Calculated properties

We ran DFT-PBEsol on randomly distributed Co vacancies in cobalt aluminide (CoAl) [Pm-3m] (11.8 per 100 lattice sites, or 24% of the Co sites) and found that its shortest distance from Co to the nearest Co is 2.68 Å, its shortest distance from Co to the nearest Al is 2.34 Å and its shortest distance from Al to the nearest Al is 2.64 Å.